Simulation summary

Formula, Symmetry, Theory, Result
Ba-Pd-Au compound Ba4PdAu, "P4/mmm, tetragonal", DFT (r2SCAN), ⟨V_Bader⟩(Ba) 35.4 Å^3; ⟨V_Bader⟩(Pd) 47.8 Å^3; ⟨V_Bader⟩(Au) 51.8 Å^3
Ba-La-Au compound BaLaAu3, "Cmcm, orthorhombic", DFT (r2SCAN), ⟨V_Bader⟩(Ba) 26.4 Å^3; ⟨V_Bader⟩(La) 23.6 Å^3; ⟨V_Bader⟩(Au) 30.6 Å^3
Y3Au2Al7, Cmmm, DFT (r2SCAN), ⟨V_Bader⟩(Y) 16.6 Å^3; ⟨V_Bader⟩(Au) 37.2 Å^3; ⟨V_Bader⟩(Al) 16.0 Å^3
iron zinc carbide (Fe6Zn2C), "P4/mmm, tetragonal", DFT (r2SCAN), ⟨V_Bader⟩(Fe) 11.4 Å^3; ⟨V_Bader⟩(Zn) 12.8 Å^3; ⟨V_Bader⟩(C) 9.0 Å^3
barium strontium neptunium nitride (Ba2SrNp3N8), "R3m, rhombohedral", DFT (r2SCAN), ⟨V_Bader⟩(Ba) 28.4 Å^3; ⟨V_Bader⟩(Sr) 22.4 Å^3; ⟨V_Bader⟩(Np) 16.0 Å^3; ⟨V_Bader⟩(N) 17.2 Å^3
strontium platinum tin antimonide (SrPt2SnSb), "P2_1/m, monoclinic", DFT (r2SCAN), ⟨V_Bader⟩(Sr) 19.1 Å^3; ⟨V_Bader⟩(Pt) 26.6 Å^3; ⟨V_Bader⟩(Sn) 21.3 Å^3; ⟨V_Bader⟩(Sb) 23.6 Å^3
Y-Sc-Ru-Bi compound Y3Sc3RuBi2, "P-62m, hexagonal", r2SCAN+rVV10, ⟨V_Bader⟩(Y) 18.6 Å^3; ⟨V_Bader⟩(Sc) 14.7 Å^3; ⟨V_Bader⟩(Ru) 43.6 Å^3; ⟨V_Bader⟩(Bi) 42.5 Å^3
Ni-Pt compound NiPt8, "I4/mmm, tetragonal", DFT (r2SCAN), ⟨V_Bader⟩(Ni) 9.9 Å^3; ⟨V_Bader⟩(Pt) 15.8 Å^3
Ta-Ni-Cu compound TaNi14Cu, "P4/mmm, tetragonal", DFT (r2SCAN), ⟨V_Bader⟩(Ta) 12.2 Å^3; ⟨V_Bader⟩(Ni) 10.9 Å^3; ⟨V_Bader⟩(Cu) 10.6 Å^3
Y2CrCoSi2C, "Cm, monoclinic", DFT (r2SCAN), ⟨V_Bader⟩(Y) 14.7 Å^3; ⟨V_Bader⟩(Cr) 12.2 Å^3; ⟨V_Bader⟩(Co) 14.2 Å^3; ⟨V_Bader⟩(Si) 20.6 Å^3; ⟨V_Bader⟩(C) 13.8 Å^3
ZnAl4S7, Pmn21, r2SCAN+rVV10, ⟨V_Bader⟩(Zn) 16.2 Å^3; ⟨V_Bader⟩(Al) 5.2 Å^3; ⟨V_Bader⟩(S) 33.7 Å^3
lithium magnesium orthosilicate, "P2_1/c, monoclinic", DFT (r2SCAN), ⟨V_Bader⟩(Li) 3.1 Å^3; ⟨V_Bader⟩(Mg) 5.0 Å^3; ⟨V_Bader⟩(Si) 2.8 Å^3; ⟨V_Bader⟩(O) 17.4 Å^3
molybdenum manganese phosphide (MoMnP), "P-62m, hexagonal", DFT (r2SCAN), ⟨V_Bader⟩(Mo) 13.8 Å^3; ⟨V_Bader⟩(Mn) 9.8 Å^3; ⟨V_Bader⟩(P) 14.7 Å^3
Y-Fe-Al compound Y2Fe15Al2, "R-3m, rhombohedral", DFT (r2SCAN), ⟨V_Bader⟩(Y) 14.8 Å^3; ⟨V_Bader⟩(Fe) 14.4 Å^3; ⟨V_Bader⟩(Al) 10.6 Å^3
calcium iron palladium nitride (Ca2FePdN), "P4/mmm, tetragonal", DFT (r2SCAN), ⟨V_Bader⟩(Ca) 13.2 Å^3; ⟨V_Bader⟩(Fe) 17.6 Å^3; ⟨V_Bader⟩(Pd) 32.2 Å^3; ⟨V_Bader⟩(N) 14.4 Å^3
yttrium indium germanide (Y5In2Ge), "I4/mcm, tetragonal", DFT (r2SCAN), ⟨V_Bader⟩(Y) 20.4 Å^3; ⟨V_Bader⟩(In) 37.8 Å^3; ⟨V_Bader⟩(Ge) 41.6 Å^3